Computed values

DFT-r2SCAN predicts that Rh2Sn6Ge [Pmmn, no. 59] has a theoretical density of 7.86 g/cm3, an E_hull (compound itself excluded from the hull) of 50 meV atom⁻¹, a cohesive energy of the solid of 4.04 eV/atom and a N(EF) of 0.36 per eV per atom. r2SCAN+U predicts that NiVF4 [I4/mmm, no. 139] has a theoretical density of 4.33 g/cm3 and an E_hull (compound itself excluded from the hull) of 257 meV atom⁻¹. When Ta2N (P63/mmc) is measured, the density is 15.6 g/cm³ (300 K, bulk material) and the cohesive energy is 7.98 eV per atom (atomization enthalpy at 298 K, thermochemical cycle). DFT-r2SCAN predicts that Ta2N [I41/amd] (no spin) has a theoretical density of 15.83 g/cm3, a cohesive energy of the solid of 7.84 eV/atom and a N(EF) of 0.363 per eV per atom. r2SCAN+rVV10 predicts that Cs10Sn4Te3 [I-42m, no. 121] has a theoretical density of 4.44 g/cm3, an E_hull (compound itself excluded from the hull) of 62 meV atom⁻¹ and a cohesive energy of the solid of 2.53 eV/atom. r2SCAN+U predicts that NiP2O6 [C2/c, no. 15] has a theoretical density of 3.46 g/cm3 and an E_hull (compound itself excluded from the hull) of -40 meV atom⁻¹. r2SCAN+rVV10 predicts that Hf4S5 [Pca2_1, no. 29] has a theoretical density of 8.85 g/cm3, an E_hull (compound itself excluded from the hull) of 44 meV atom⁻¹, a cohesive energy of the solid of 6.40 eV/atom and a N(EF) of 0.15 per eV per atom. r2SCAN+rVV10 gives V2SiSe5 [P-1] a theoretical density of 4.46 g/cm3, an E_hull (compound itself excluded from the hull) of 43 meV atom⁻¹, a cohesive energy of the solid of 4.30 eV/atom and a N(EF) of 0.11 per eV per atom. r2SCAN+rVV10 predicts that Ba2CuSb [Fm-3m, no. 225] has a theoretical density of 5.59 g/cm3, an E_hull (compound itself excluded from the hull) of 173 meV atom⁻¹ and a cohesive energy of the solid of 3.52 eV/atom.